According to r2SCAN+rVV10//rev-vdW-DF2, splitting of chemisorbed CH$_{3}$C into adsorbed CH$_{2}$C and a hydrogen adatom on Al-terminated θ-CuAl$_{2}$(001) (remark: the same calculation in rev-vdW-DF2 missed its lab check; the surface itself rearranges) has an activation barrier relative to the adsorbed reactant of 1.43 eV. At the ωB97M-V//PBE0-D3(BJ) level, the gas-phase reaction TaCl3(NH2)2 → TaCl2(NH2)2 + Cl shows a bond dissociation energy at 298 K (as an enthalpy) of 387.6 kJ/mol, a reaction Gibbs free energy at 298 K and 1 bar of 343 kJ/mol, a reaction Gibbs free energy at 500 K and 1 bar of 314 kJ/mol and a reaction Gibbs free energy at 700 K and 1 bar of 284 kJ/mol. At the r2SCAN+rVV10 level, w-AlN:In with In at 33.3% of cation sites (zero stress, one Al$_{32}$In$_{16}$N$_{48}$ special quasirandom structure (SQS)) shows a longitudinal wave velocity along the c axis at constant electric displacement of 8.47 km s⁻¹. According to r2SCAN on HSE06 geometries, H at an interstitial site adjacent to an O interstitial in ordered Hf$_{0.5}$Zr$_{0.5}$O$_{2}$ (space group Pc) (polar orthorhombic phase, Hf and Zr in alternate (001) planes, charge 0, spin 1/2, about C1 symmetry, nucleus: Hf with 8 O at 2.10 to 2.64 Å, 2.13 Å from the atom with the most spin) (remark: this charge is never the stable one; the isotropic part lacks core polarization) has an isotropic component of the ¹⁷⁷Hf hyperfine tensor of -12.9 MHz and a dipolar ¹⁷⁷Hf hyperfine coupling constant T (A∥ = a$_{iso}$ + 2T) of 0.57 MHz. According to optB88-vdW//rev-vdW-DF2, the reaction Ti(C6H6)(NH3)* → Ti(C6H6)* + NH3* on N/Ti-terminated TiN(100) (remark: the same calculation in rev-vdW-DF2 missed its lab check; the saddle has no imaginary mode on a rigid slab) has an activation barrier relative to the adsorbed reactant of 0.22 eV. At the r2SCAN+rVV10 level, the reaction C4H12NSi* + H2O → C4H13NOSi + H* at a full inhibitor layer of bis(dimethylamino)dimethylsilane (bound by SiMe2(NMe2)2 + H* → SiC4H12N* + C2H7N; 1.8 per nm²) on amorphous Al$_{2}$O$_{3}$ with 7.2 OH per 100 Å² of surface (supercell area of 1.11 nm²) (remark: this method missed its lab check on layers' densities and losses; a higher saddle may lie on the way; one patch of a glass that a learned potential made; the slab has a lower form) shows an activation barrier from the adsorbed state of 1.95 eV and a transition-state energy relative to the separated reactants of 1.07 eV. At the r2SCAN ΔSCF on r2SCAN+rVV10 geometries level, a Zr atom (in C9H17N2O3Zr; bonded to 2 N and 5 C, and to O of the surface) of the adsorbed product of the step O-Zr(C5H5)(NMe2)2* + O3 → O-Zr(C5H5)(NMe2)(NMeCH2-OOOH)* (earlier: ZrCp(NMe2)3 binds at O-H and loses NMe2 as HNMe2) on α-cristobalite SiO$_{2}$(101) surface with 4.9 single silanol groups per nm² (adsorption density 0.61 nm⁻²) (remark: not checked against measurements; the product may have lower forms; less sure for a transition metal in a compound) shows a core-level Zr 3d5/2 binding-energy shift (relative to Zr bonded to 3 N and 5 C in gaseous ZrCp(NMe2)3) of 1.35 eV, an initial-state part of the Zr 3d5/2 shift (relative to Zr bonded to 3 N and 5 C in gaseous ZrCp(NMe2)3) of 1.79 eV and a final-state (screening) part of the Zr 3d5/2 shift (relative to Zr bonded to 3 N and 5 C in gaseous ZrCp(NMe2)3) of -0.44 eV. At the DFT (r2SCAN) level, C on Ge's site at the 90° Shockley partial in Ge (space group Fd-3m) (Burgers vector 1/6⟨112⟩, line along ⟨110⟩, glide plane (111), core structure: glide set, with the double-period reconstruction, one defect per 16.1 Å of line) (remark: this method missed its lab check in Si) shows a defect–dislocation binding energy for q = 0, positive for attraction of 0.78 eV. According to ωB97M-V//ωB97X-D3(BJ), the OSFO₂ + H channel of gas-phase FSO₃H dissociation (parent molecule: fluorosulfonic acid) (remark: not checked against measurements) has a 0 K bond dissociation energy of 4.69 eV. According to rev-vdW-DF2//r2SCAN+rVV10, the reaction 1/2 Br2(g) → Br(surface) on initially bare Si0.5Ge0.5(100), with buckled dimers (p(2×2)), after adsorbing 4.9 Br per nm² (1.23 nm² cell) (remark: r2SCAN+rVV10 missed its lab check on metals; one random arrangement of the alloy) has an integral reaction energy at this coverage, averaged from zero coverage of -1.97 eV and an average reaction energy from 3.3 per nm² to this coverage of -1.82 eV. At the transition-state theory on optB88-vdW//r2SCAN+rVV10 level, the reaction C5H7O2* + NH3 → Hacac + NH2* at a full inhibitor layer of acetylacetone (enol) (bound by Hacac → C5H7O2* + ½ H2; 2.5 per nm²) on clean (0001) facet of Ru (surface cell area 1.57 nm², p = 10 Pa) (remark: r2SCAN+rVV10 missed its lab check on layers' densities and losses; a higher saddle may lie on the way) shows a k$_{B}$ T² d ln k/dT for the reaction from the adsorbed state at 250 °C of 1.12 eV, a log10 of the rate constant from the adsorbed state in s⁻¹ at 250 °C of 2.9, a log10 of the rate constant of the reverse reaction in s⁻¹ at 250 °C of 6.5 and a base-10 logarithm of the reactive sticking coefficient, 250 °C of -9.4. According to LAK on r2SCAN geometries, an O atom (bonded to 2 In and 2 Ga; 2.53 Å from the defect) at interstitial H (charge -1; as H on metal; nearest metals Zn at 1.6 Å, Ga at 1.8 Å, In at 3.1 Å, Ga at 3.2 Å and Ga at 3.2 Å) in amorphous 1:2:1 indium-gallium-zinc oxide (remark: such values missed their lab check; a learned potential made the glass; usually not the lowest form at this charge) has a ¹⁷O C_Q of 3.61 MHz. According to ωB97M-V//ωB97X-D3(BJ), gaseous GeCl(NMe2)2 (name: chlorobis(dimethylamido)germanium) (remark: not checked against measurements; spin-contaminated) has an IE_v of 7.71 eV. At the RPBE//r2SCAN+rVV10 level, initially bare RuAl(110), after adsorbing 16.0 S per nm² (1.00 nm² cell) (remark: a rebuilt layer, which a real surface needn't reach; r2SCAN+rVV10 missed its lab check on level shifts; r2SCAN+rVV10's magnetism here may be an artefact) shows a work function Φ of 5.46 eV and a change in surface work function compared with the surface before modification of 0.88 eV. According to PBE0-D3(BJ)/SMD//B3LYP-D4, the reaction of the HF$_{2}$⁻ anion with SiF$_{3}$–OSi(OH)$_{2}$F (model compound for SiO$_{2}$) that cleaves the Si–O linkage in water (3 additional explicit water molecules, 1 M etchant, associative mechanism) (remark: this method missed its lab check) has a free energy of activation ΔG$_{act}$ (25 °C, max. rise from reactants or any prior minimum) of 29.3 kJ/mol and a log10 of the per-bond transition state theory rate in s⁻¹ at 25 °C in 1 M etchant of 7.7. According to r2SCAN+rVV10, Hf$_{0.5}$Zr$_{0.5}$O$_{2}$:Y (Pca2₁, 12.5% cation-site substitution, 3.12% of O sites vacant for charge balance) (zero stress, one Hf$_{14}$Zr$_{14}$Y$_{4}$O$_{62}$ special quasirandom structure (SQS)) (remark: not checked against measurements) has a mean electronic dielectric constant of 4.73. At the HISS level, a molecule of O$_{2}$ occupying an interstice in an amorphous oxide of In and Zn in the atomic ratio 5:1 (void-adjacent site whose q = 0 configuration is triplet O$_{2}$ with neither O metal-bound) (remark: a learned potential made the glass; not checked against measurements, and a related check on crystals missed; one site in one model; includes a lasting rearrangement of the glass) shows a correlation energy U including structural relaxation of 0.24 eV. At the DD-r2SCAN level, Ru at an interstitial site in diamond cubic Si (most favourable atomic arrangement for each defect charge) (remark: the spin is unsure) shows a lowest eigenvalue of the elastic dipole tensor in charge state +1, with the Fermi level at the VBM (positive for lattice expansion) of 0.3 eV, a middle of the three eigenvalues of the elastic dipole P, charge state q = +1, Fermi level pinned at the VBM, P > 0 for expansion of 0.3 eV and a P$_{max}$(q = +1, E$_{F}$ = E$_{VBM}$), largest eigenvalue of the elastic dipole tensor (positive = expansion) of 3.7 eV. According to RPBE on rescaled r2SCAN geometries, one C atom captured by the Ti monovacancy in TiAl (space group P4/mmm) (2 Al and 3 Ti around the carbon atom) (remark: not checked against measurements; run without spin, though r2SCAN would give the crystal moments; a site further from the vacancy may bind it more) has an E$_{b}$ of interstitial C to the vacancy (no ZPE, E$_{b}$ > 0 for attraction) of -0.39 eV and a zero-point-corrected vacancy binding energy E$_{bind}$ of interstitial C (ZPE from r2SCAN, positive when binding is favorable) of -0.38 eV. According to DD-PBE0 on HSE06 geometries, substitutional C on the Si site in β-Si$_{3}$N$_{4}$ (charge +1, spin 1/2, about Cs symmetry, nucleus: N with 2 Si at 1.72 to 1.73 Å, with the most spin) has an isotropic part of the nitrogen-14 hyperfine tensor of 24.5 MHz, a dipolar hyperfine coupling T of ¹⁴N (A∥ = A$_{iso}$ + 2T) of 37.5 MHz, a ¹⁴N quadrupole coupling constant e²qQ/h of 5.11 MHz and a net spin within the atom's Voronoi cell of 0.787 electrons. According to DFT (LDA), Pca21-phase HfO$_{2}$ doped with 6.25% Y and 6.25% Gd (cation-site basis) and containing 3.12% compensating O vacancies (O-site basis) (stress-free, one Hf$_{28}$Y$_{2}$Gd$_{2}$O$_{62}$ SQS, monodomain, 1 = long axis, 3 = polarization direction with fluorite as the nonpolar reference) (remark: not checked against measurements) has a stiffness tensor element c$_{44}$ of 76 GPa, a stiffness tensor element c$_{55}$ of 62 GPa and a stiffness tensor element c$_{66}$ of 106 GPa. According to DFT (r2SCAN), substitutional C on the Si site in ZrSi$_{2}$ (space group Cmcm) (Si 4c site with nearest-neighbor Si at 2.39 Å) has a ΔV$_{rel}$, 216-site supercell of -10.9 Å^3, a shortest defect–Si distance of 2.02 Å, a distance of the C defect atom from the centre of its site of 0.33 Å and a QTAIM charge of the C defect atom of -2.08 e. At the ωB97X-D3(BJ) level, gaseous WO2Br⁺ (singlet, cation of: bromodioxotungsten) shows a W partial atomic charge (Hirshfeld) of 1.19 e, a Hirshfeld charge per O atom of -0.18 e and a Br partial atomic charge (Hirshfeld) of 0.16 e. At the ωB97X-D3(BJ) level, gaseous CuF2⁻ (singlet, anion of: copper difluoride) shows a Cu–F distance (center to ligand) of 1.820 Å and a F–Cu–F valence angle of 180 deg. According to transition-state theory with Eckart tunneling on r2SCAN-D4//ωB97X-D3(BJ), the gas-phase abstraction AlF3 + CH3 → AlF2 + CH3F has a log₁₀[k$_{∞}$(100 °C)/(cm³ molec⁻¹ s⁻¹)] of -37.3, a log₁₀[k$_{∞}$(200 °C)/(cm³ molec⁻¹ s⁻¹)] of -32.0, a log₁₀[k$_{∞}$(300 °C)/(cm³ molec⁻¹ s⁻¹)] of -28.5 and a log₁₀[k$_{∞}$(400 °C)/(cm³ molec⁻¹ s⁻¹)] of -26.0. According to HISS, interstitial hydrogen in amorphous indium gallium zinc oxide (In:Ga:Zn = 2:2:1) (168-atom model no. 4, E$_{F}$ = E$_{CBM}$, chemical potential from ½H$_{2}$) (remark: a learned potential made the glass; the activation energy is too high, to judge by measurements) has a formation energy of the most stable site plus percolation barrier for migration, charge +1 of 0.93 eV. According to DFT (r2SCAN), Σ3 [1$\bar{1}$0] asymmetric tilt grain boundary with (7 7 $\bar{1}$1)/($\bar{5}$ $\bar{5}$ 13) boundary planes in fcc Ir has a r$_{void}$,max (void center to nearest nucleus) of 2.09 Å. At the r2SCAN on HSE06 geometries level, a Ga interstitial in InGaZnO$_{4}$ (space group P2/m) (Ga and Zn ordered in rows, charge +2, spin 1/2, about Cs symmetry, nucleus: O with 1 Ga at 1.91 Å, 1 Zn at 2.08 Å and 2 In at 2.22 Å, 2.96 Å from the atom with the most spin, mean of 2 alike) (remark: this charge is never the stable one) shows a ¹⁷O quadrupolar coupling constant C$_{Q}$ of -2.61 MHz and a net spin within the atom's Voronoi cell of 0.079 electrons. At the ωB97M-V//ωB97X-D3(BJ) level, the gas-phase dissociation NbO2Cl⁺ → NbO2 + Cl⁺ (remark: not checked against measurements) shows an energy change on dissociation at 0 K of 7.05 eV. According to r2SCAN+rVV10, anatase TiO$_{2}$:Sc,Sb (1 Sc and 1 Sb at Ti sites, 8-formula-unit cell) (lowest in energy of the arrangements tried, relaxed to σ$_{ij}$ = 0, Cm space group) (remark: not checked against measurements) has an effective coordination number (ECN) of scandium of 5.9, a Δr$_{max}$(Sc) from the ideal site of 0.06 Å, a mean bond distance around Sb of 1.972 Å, a d$_{min}$ of Sb bonds of 1.958 Å, an effective coordination number (ECN) of antimony of 6 and a Δr$_{max}$(Sb) from the ideal site of 0.04 Å. According to rev-vdW-DF2, the reaction Zn(iPr-amd)(C2H5)* → Zn(C2H5)* + iPr-amd* on Co(0001) (iPr-amd: N,N'-diisopropylacetamidinate) has a d(Zn–N) at the transition state for the bond being cleaved of 2.55 Å, an imaginary frequency of the transition state (magnitude, rigid slab) of 31 cm⁻¹, a net QTAIM charge on the adsorbate in the transition state of -0.47 e and a zero-point vibrational energy correction to the forward reaction barrier of -0.03 eV. According to HSE06 on r2SCAN geometries, a Ga atom (bonded to 5 O; 3.89 Å from the defect) at an O vacancy holding two H (charge 0; as two H on metals; the missing O was bonded to 3 In and 1 Zn; nearest metals In at 2.0 Å, In at 2.2 Å, In at 2.3 Å, Zn at 3.1 Å and Ga at 3.6 Å) in amorphous 2:1:1 indium-gallium-zinc oxide (remark: such values missed their lab check; a learned potential made the glass) has a C_Q (e²qQ/h) of ⁷¹Ga of 19.0 MHz.